At the r2SCAN level, Sr$_2$TiNbB$_8$ (strontium titanium niobium boride) in Immm, orthorhombic shows a crystallographic density D$_x$ of 5.027 g/cm^3, a mean distance to the closest neighbouring atom of 2.088 Å, a cell length a of 3.137 Å, a lattice parameter b of 5.428 Å, a c lattice constant of 15.62 Å and a Nb–neighbour distance averaged over the 12 closest atoms of 2.429 Å.

At the r2SCAN level, Mg2Ge2P3Sb in C2 shows a crystallographic density D$_x$ of 3.531 g/cm^3, a mean distance to the closest neighbouring atom of 2.420 Å, a cell length a of 12.35 Å, a lattice parameter b of 5.870 Å, a c lattice constant of 5.978 Å and a β angle of the conventional unit cell of 117.5 degrees.